Calculated properties

According to PET-OMAD-S (machine-learned potential), TiRu2RhAl2 (space group #65) has a Voigt–Reuss–Hill shear modulus of 105.4 GPa, a Young's modulus (Voigt–Reuss–Hill average) of 269.4 GPa, a Poisson's ratio (Voigt–Reuss–Hill average) of 0.277, a longitudinal sound velocity vl (polycrystalline) of 6.395 km/s, an aggregate shear-wave velocity VS of 3.550 km/s and a Debye temperature derived from elastic moduli of 494.9 K. According to DFT (r2SCAN), Rb2WOCl5 (space group I4mm) (+1.5% uniaxial strain along [001], other dimensions held) has an electronic DOS in a window of about ±0.2 eV centered on the Fermi energy of 0.447 states/eV per atom, an elastic strain energy of 0.396 meV atom⁻¹ and a uniaxial stress (+ tensile, − compressive) of 0.316 GPa. According to DFT (r2SCAN), HfIrRhIn (space group #119) (remark: doubtful) has a Drude plasma frequency for light polarized in the basal plane of 1.870 eV. According to DFT (r2SCAN), MgScSi2 (space group #123) (at the lattice parameters of MgScGe2) has a theoretical Eg of 0.00 eV.